Within ωB97M-V//ωB97X-D3(BJ), the gas-phase dissociative ionization e⁻ + CHFBrI → CHFBr⁺ + I + 2 e⁻ is found to have a thermochemical threshold energy at 0 K of 10.28 eV.

Within ωB97M-V//ωB97X-D3(BJ), the dissociative (e,2e) reaction of gas-phase SiH3(OCH2CF3) leading to neutral SiH3 and structurally rearranged OCH2CF3⁺ (remark: not checked against measurements) is found to have a thermochemical threshold energy at 0 K of 12.55 eV.

the gas-phase dissociative electron attachment e⁻ + Mo(NtBu)(OH) → Mo(NtBu) + OH⁻ was studied in ωB97M-V//ωB97X-D3(BJ) (remark: not checked against measurements; a ground state's spin is unsure), where its thermochemical threshold energy at 0 K equals 3.32 eV.

Within ωB97M-V//ωB97X-D3(BJ), the gas-phase dissociative ionization e⁻ + AlMe2(NCO) → AlMe2⁺ + NCO + 2 e⁻ (remark: not checked against measurements) is found to have a thermochemical threshold energy at 0 K of 11.52 eV.

the gas-phase dissociative electron attachment e⁻ + SnH3Ph → SnH3⁻ + Ph was studied in PBE0-D3(BJ)//ωB97X-D3(BJ) (remark: not checked against measurements), where its thermochemical threshold energy at 0 K equals 1.36 eV.

Within B2GP-PLYP-D3(BJ)//ωB97X-D3(BJ), the gas-phase dissociative ionization e⁻ + SiF2(NEtMe) → SiF(NEtMe)⁺ + F + 2 e⁻ (remark: not checked against measurements) is found to have a thermochemical threshold energy at 0 K of 13.16 eV.

Within PBE0-D3(BJ)//ωB97X-D3(BJ), the gas-phase dissociative ionization e⁻ + Al(vinyl)3 → Al(vinyl)2 + C2H3⁺ + 2 e⁻ (remark: not checked against measurements) is found to have a thermochemical threshold energy at 0 K of 12.46 eV.

dissociative electron attachment to gas-phase CCl2I2 yielding CCl2I⁻ + I was studied in PBE0-D3(BJ)//ωB97X-D3(BJ) (remark: not checked against measurements), where its thermochemical threshold energy at 0 K equals -0.51 eV.

the gas-phase dissociative ionization e⁻ + SiH2(nBu) → SiH(nBu) + H⁺ + 2 e⁻ was studied in PBE0-D3(BJ)//ωB97X-D3(BJ) (remark: not checked against measurements), where its thermochemical threshold energy at 0 K equals 16.51 eV.

the gas-phase ion-pair formation e⁻ + tBuCHO → CH3C(CH2)(CH3)CHO⁺ (rearranged) + H⁻ + e⁻ (parent molecule: 2,2-dimethylpropanal) was studied in ωB97M-V//ωB97X-D3(BJ) (remark: not checked against measurements), where its thermochemical threshold energy at 0 K equals 10.19 eV.

the gas-phase dissociative electron attachment e⁻ + Ni(EtCp)H → NiH⁻ + EtCp was studied in PBE0-D3(BJ)//ωB97X-D3(BJ) (remark: not checked against measurements; a ground state's spin is unsure), where its thermochemical threshold energy at 0 K equals 2.29 eV.

the reaction AlH(CF3)(g) + e⁻ → AlH⁺(g) + CF3(g) + 2e⁻ was studied in ωB97M-V//ωB97X-D3(BJ) (remark: not checked against measurements), where its thermochemical threshold energy at 0 K equals 10.01 eV.

the gas-phase ion-pair formation e⁻ + InMeBr → InBr⁺ + CH3⁻ + e⁻ was studied in ωB97M-V//ωB97X-D3(BJ) (remark: not checked against measurements), where its thermochemical threshold energy at 0 K equals 9.79 eV.

Within PBE0-D3(BJ)//ωB97X-D3(BJ), the gas-phase electron-impact dissociative ionization TaF5(PH3) + e⁻ → F⁺ + TaF4(PH3) + 2e⁻ (remark: not checked against measurements) is found to have a thermochemical threshold energy at 0 K of 23.46 eV.

the reaction SiH2FI(g) + e⁻ → SiH2F⁺(g) + I⁻(g) + e⁻ was studied in PBE0-D3(BJ)//ωB97X-D3(BJ) (remark: not checked against measurements), where its thermochemical threshold energy at 0 K equals 8.49 eV.

Within B2GP-PLYP-D3(BJ)//ωB97X-D3(BJ), the gas-phase dissociative ionization e⁻ + MoCp2(OH) → MoCp2 + OH⁺ + 2 e⁻ (remark: not checked against measurements) is found to have a thermochemical threshold energy at 0 K of 16.16 eV.

Within PBE0-D3(BJ)//ωB97X-D3(BJ), the gas-phase dissociative ionization e⁻ + Ir(allyl) → Ir⁺ + allyl + 2 e⁻ (remark: not checked against measurements; includes a large, rough spin-orbit shift; a ground state's spin is unsure) is found to have a thermochemical threshold energy at 0 K of 11.86 eV.

the gas-phase ion-pair formation e⁻ + Sn(O)Me → SnMe⁺ + O⁻ + e⁻ was studied in CCSD(T)//ωB97X-D3(BJ) (remark: not checked against measurements), where its thermochemical threshold energy at 0 K equals 9.04 eV.

Within PBE0-D3(BJ)//ωB97X-D3(BJ), the gas-phase dissociative ionization e⁻ + GaCl2(SMe) → GaCl2 + SMe⁺ + 2 e⁻ (remark: not checked against measurements) is found to have a thermochemical threshold energy at 0 K of 12.31 eV.

Within B2GP-PLYP-D3(BJ)//ωB97X-D3(BJ), the gas-phase dissociative electron attachment e⁻ + Zr(MeCp)2Me → Zr(MeCp)2⁻ + CH3 (remark: not checked against measurements) is found to have a thermochemical threshold energy at 0 K of 2.64 eV.

the gas-phase dissociative electron attachment e⁻ + GaMe2(NMe2) → GaMe(NMe2) + CH3⁻ was studied in B2GP-PLYP-D3(BJ)//ωB97X-D3(BJ) (remark: not checked against measurements), where its thermochemical threshold energy at 0 K equals 3.27 eV.

the reaction VBr2(g) + e⁻ → VBr⁺(g) + Br⁻(g) + e⁻ was studied in ωB97M-V//ωB97X-D3(BJ) (remark: not checked against measurements), where its thermochemical threshold energy at 0 K equals 8.13 eV.

Within ωB97M-V//ωB97X-D3(BJ), the gas-phase dissociative electron attachment e⁻ + HfCl3(NMe2) → HfCl2(NMe2) + Cl⁻ (remark: not checked against measurements) is found to have a thermochemical threshold energy at 0 K of 1.73 eV.

Within r2SCAN-D4//ωB97X-D3(BJ), the gas-phase dissociative electron attachment e⁻ + Bi(OtBu)3 → Bi(OtBu)2 + OtBu⁻ (remark: not checked against measurements) is found to have a thermochemical threshold energy at 0 K of 0.99 eV.